We ran r2SCAN on an O atom (bonded to 2 In, 1 Ga and 1 Zn; 3.27 Å from the defect) at an O vacancy holding one H (charge +1; as H on metal; the missing O was bonded to 1 In, 1 Ga and 1 Zn; nearest metals In at 1.7 Å, Ga at 2.1 Å, Zn at 2.2 Å, Zn at 2.8 Å and Ga at 3.0 Å) in amorphous InGaZnO$_4$ generated with a cooling rate of 3 K/ps (remark: such values missed their lab check; a learned potential made the glass) and found that its ¹⁷O quadrupole coupling constant (C_Q) is -3.14 MHz and its EFG asymmetry parameter η is 0.26.